Within r2SCAN meta-GGA, Y5NbRu6 (space group Immm, #71) is found to have a DOS at EF of 0.51 per eV per atom.